Calculations on nitrogen-site carbon (C_N) (site 1 of 2) in beta-Si3N4 (1/16 substitution) with GGA-PBE yield a net spin moment of the cell of 1 μB and a largest spin moment on one atom of 0.359 μB.

With DFT-LDA, we obtain for zinc-site aluminum (Al_Zn) in CdZnSeTe (space group R3m) (x_Al = 25%) (remark: doubtful) a net spin moment of the cell of 0.066 μB and a largest spin moment on one atom of 0.014 μB.

With r2SCAN meta-GGA, we obtain for lead-site indium (In_Pb) (site 2 of 2) in Pb2SnTiO6 (space group R3m) (1/6 substitution) a net spin moment of the cell of 1 μB and a largest spin moment on one atom of 0.441 μB.

Calculations on In substituting for Si (site 4 of 10) in GeSi5 (space group P3m1) (10% In) with HSE06 hybrid DFT (remark: doubtful) yield a net spin moment of the cell of 0.000 μB and a largest spin moment on one atom of 0.000 μB.

With PW91, we obtain for the neutral germanium vacancy (V_Ge) (site 2 of 3) in SnGe3Si8 (space group P3m1) (36 atoms per supercell) (remark: doubtful) a net spin moment of the cell of 0.000 μB.

Calculations on iodine-site sulfur (S_I) in KIF4 (space group Fmmm) (1/4 substitution) with SCAN yield a net spin moment of the cell of 1 μB and a largest spin moment on one atom of 0.448 μB.

With GGA-PBE, we obtain for the neutral cesium vacancy (V_Cs) in tetragonal CsHF2 (32 atoms per supercell) a net spin moment of the cell of 1 μB and a largest spin moment on one atom of 0.050 μB.

Calculations on aluminum-site cadmium (Cd_Al) (site 1 of 2) in Al2TaNbO8 (space group Cm) (1/6 substitution) with GGA-PBEsol yield a net spin moment of the cell of 1 μB and a largest spin moment on one atom of 0.279 μB.

With RPBE, we obtain for selenium-site arsenic (As_Se) (site 2 of 4) in Al2Se3 (space group R3) (1/24 substitution) a net spin moment of the cell of 1 μB and a largest spin moment on one atom of 0.053 μB.

With GGA-PBEsol, we obtain for tantalum-site hafnium (Hf_Ta) in CrTaO4 (space group Cmmm) (in-plane biaxial strain of -3%, (001)-oriented ({001} in the tetragonal setting), 1 of 4 sites doped) a net spin moment of the cell of 11 μB and a largest spin moment on one atom of 2.806 μB.

With GGA-PBE, we obtain for the neutral fluorine interstitial (F_i) in Ge3N4 (space group I-43d) (28 atoms per supercell) a net spin moment of the cell of 1 μB and a largest spin moment on one atom of 0.090 μB.

With GGA-PBEsol, we obtain for a neutral Li vacancy (6-fold site) in NaLi3H8N4 (space group I-4) (32-atom cell) a net spin moment of the cell of 1 μB and a largest spin moment on one atom of 0.136 μB.